{"compound": "α-cristobalite SiO₂(101) surface with 4.9 single silanols/nm²", "system": "etch step (*O)SiF3 + NH3(g) → *OH + SiF3(NH2)(g) (NH3 breaking the last Si-O back bond; once the site has reacted with 2 HF), lateral cell size: 1.63 nm²", "method": "r2SCAN+rVV10", "length of the new O-H bond in the product [Å]": 0.96}